Simulation summary

Within DFT (PBEsol), xenotime-type ScPO₄ (+1% biaxial strain in the (001) plane, other dimensions held) is found to have an εs of 11.9.
Within DFT (PBE), marcasite-type OsP₂ (remark: doubtful) is found to have an εs of 30.3.